Crystal, Symmetry, System, Theory, Remark, Conduction-band effective mass [m_e]
Sr3CaAu2Sb2, No. 115, -, DFT-LDA, -, 0.12
Na2Mg2SbAs, No. 129, periodic 2/2 multilayer, r2SCAN+rVV10, -, 0.18
Li3ClIBr, No. 9, -, DFT (PBEsol), -, 0.40
Cd5S3SeTe, Imm2, -, HSE06 hybrid DFT, -, 0.14
CsLiSO4, No. 216, -, rMGGAC, -, 0.65
CsLiZrBr4Cl2, No. 5, -, rev-vdW-DF2, doubtful, 3.26
Pb4SSeTe2, Pm, -, HLE17, -, 0.53
BaAu2GeSe4, No. 23, -, r2SCAN meta-GGA, -, 0.47
Ag3NbS4, I-43m, -, r2SCAN meta-GGA, -, 0.58
LaLuNSeF, No. 12, -, DFT (PBEsol), doubtful, 0.51
In3NbS4, No. 217, -, AM05, doubtful, 0.82
GaAlS3, No. 9, -, r2SCAN meta-GGA, -, 0.38